Calculated properties

| Formula | Space group | Case | Theory | Remark | Result |
|---|---|---|---|---|---|
| CaTi3O7 | No. 62 | start: r²SCAN | G₀W₀@r²SCAN | - | lowest direct r2SCAN+G0W0 bandgap 5.76 eV; G₀W₀/r²SCAN gap difference Eg(direct) − Eg(fundamental) 0.00 eV |
| K3Zn2F7(001) surface | No. 139 | - | r²SCAN | - | surface energy per unit area 0.23 J m⁻² |
| cobalt antimony sulfide | No. 198 | Li_i | a hydrogen-like model (on r²SCAN's band mass) | a hydrogen-like estimate | donor energy level below the bottom of the conduction band 0.06 eV; deepest defect energy level (above the VBM or below the CBM, whichever is closer) 0.06 eV |
| HfZr9In2 | No. 38 | - | r²SCAN | - | mass density 7.42 g/cc; ΔE vs. competing phases 77 meV/atom; atomisation energy per atom 5.33 eV atom⁻¹; N(EF) 0.70 per eV per atom |
| tetraphosphorus pentasulfide(12-1) surface | No. 11 | - | r²SCAN+rVV10 | - | surface energy per unit area 0.17 J m⁻² |
| Ba4Mo3O10 | Cmce | no spin | HSE | - | computed minimum vertical gap between the valence and conduction bands 0.17 eV; mass density 6.40 g/cc |
| argyrodite-type Ag8TiS6 | - | - | a fit to the RPA's screening (on r²SCAN's bands) | - | screening wavenumber 1.32 Å⁻¹ |
| LaMnSbO6 | P312 | - | r²SCANh | - | magnetic moment per atom 0.00 μ_B/atom |